Computed values

We ran harmonic transition-state theory on RPBE//rev-vdW-DF2 on the reaction TiCp(NH)Cl2* → TiCpNCl2* + H* on N/Ti-terminated TiN(100) and found that its log10 of the forward rate constant in s⁻¹ at 200 °C is 2.7, its log10 of the forward rate constant in s⁻¹ at 300 °C is 4.5, its log10 of the forward rate constant in s⁻¹ at 400 °C is 5.7 and its log10(k_rev/s⁻¹) at 300 °C, per site at unit coverages is 7.4. We ran harmonic transition-state theory on rev-vdW-DF2 on the reaction cyclo[C(CH3)CH2CH2CH2CHCH]* → cyclo[C(CH3)CH2CH2CHCHCH]* + H* on Mo(110) (remark: this method missed its lab check on barriers) and found that its log10 of the forward rate constant in s⁻¹ at 200 °C is 11.9, its log10 of the forward rate constant in s⁻¹ at 300 °C is 12.1, its log10 of the forward rate constant in s⁻¹ at 400 °C is 12.3 and its log10(k_rev/s⁻¹) at 300 °C, per site at unit coverages is 5.5. We ran harmonic transition-state theory on RPBE//rev-vdW-DF2 on Al(N(CH₃)₂)3* + TiF₄* → Al(N(CH₃)₂)3F* + TiF₃* on the Al-terminated Al₃Ti(110) surface (remark: only an estimate, as no saddle converged) and found that its log10 of the forward rate constant in site⁻¹ s⁻¹ at 200 °C and unit coverages is -1.2, its log10 of the forward rate constant in site⁻¹ s⁻¹ at 300 °C and unit coverages is 1.3, its log10 of the forward rate constant in site⁻¹ s⁻¹ at 400 °C and unit coverages is 3.2 and its log10(k_rev/s⁻¹) at 300 °C, per site at unit coverages is 9.9. We ran harmonic transition-state theory on rev-vdW-DF2 on the surface reaction CH₃CH₂CH₂_ads → CH₃CHCH₂_ads + H_ads on single-crystal Ir(111) (remark: this method missed its lab check on barriers) and found that its log10 of the forward rate constant in s⁻¹ at 200 °C is 9.7, its log10 of the forward rate constant in s⁻¹ at 300 °C is 10.3, its log10 of the forward rate constant in s⁻¹ at 400 °C is 10.7 and its log10(k_rev/s⁻¹) at 300 °C, per site at unit coverages is 6.7.